Computed values

Q: What does DFT (PBEsol) give for trigonal SnCu2Zn3O6 (P31m, #157)?
A: The calculated band-gap energy is 0.00 eV.

Q: What does sX-LDA give for rhombohedral Ga2AlB2N5 (R3m, #160) (at 6 GPa)?
A: The calculated smallest valence-to-conduction band gap at the same k-point is 4.399 eV.

Q: What does rev-vdW-DF2 give for TaNb2WSe8 (P-6m2)?
A: The formation energy from the elements is -0.77 eV per atom.

Task: estimate the r2SCAN meta-GGA result for hexagonal Pd2Pb3 (P63/mmc, #194) (remark: without LO-TO splitting).
Answer: highest Γ-point phonon frequency 154 cm-1

Q: What does optB88-vdW give for triclinic C4H10Se (P1, #1) (on the lattice of C4H10S)?
A: The me* is 0.97 mₑ.

Task: estimate the MS1 result for monoclinic Rb4BeAsP (Cm, #8).
Answer: calculated band-gap energy 1.36 eV

Task: estimate the MACE-MPA-0 (machine-learned potential) result for NaBaPbNbO6 (F-43m).
Answer: volume per atom 14.8 Å3/atom

Q: What does GW (G₀W₀@HSE06) give for tetragonal Ba2MoO5 (I4mm, #107)?
A: The calculated smallest valence-to-conduction band gap at the same k-point is 5.487 eV.